Computed values

[PBE+D3] Sn3Ge3N8 [No. 146] (remark: doubtful: it includes the strain energy of another functional's geometry): heat of formation = 0.23 eV/atom
[RPBE] magnetite (Fe3O4) [No. 227] (remark: doubtful: it includes the strain energy of another functional's geometry): heat of formation = -1.12 eV/atom; vs experimental value: formation enthalpy = -1118.4 kJ/mol (magnetite, α, 298 K)
[PBE] In4P2AsBi [No. 160]: heat of formation = -0.12 eV/atom
[r²SCAN+rVV10] Ga6Se2Te7 [C2/m] (remark: doubtful: it includes the strain energy of another functional's geometry): heat of formation = -0.28 eV/atom
[SevenNet-l3i5 (machine-learned potential)] ScCu3In2O6 [No. 12]: heat of formation = -1.55 eV/atom
[PBEsol] WSi2 [No. 225] (remark: doubtful: it includes the strain energy of another functional's geometry): heat of formation = 0.48 eV/atom; vs experimental value: WSi2 (I4/mmm): formation enthalpy = -22.4 kcal/mol (298 K)
[PBEsol] Sr2TiSnO6 [No. 99] (remark: doubtful: it includes the strain energy of another functional's geometry): heat of formation = -2.76 eV/atom
[r²SCAN+rVV10] W2S3Se [Pmm2] (remark: doubtful: it includes the strain energy of another functional's geometry): heat of formation = -0.87 eV/atom
[MACE-MPA-0 (machine-learned potential)] ZrTa2B3 [No. 164]: heat of formation = -0.58 eV/atom
[WC] Na6GeTe [No. 187] (remark: doubtful: it includes the strain energy of another functional's geometry): heat of formation = -0.33 eV/atom
[PBEsol] ZrAs2 [No. 62]: heat of formation = -0.92 eV/atom
[PET-OMat-S (machine-learned potential)] Fe2Pt3Ni3 [No. 47]: heat of formation = -0.19 eV/atom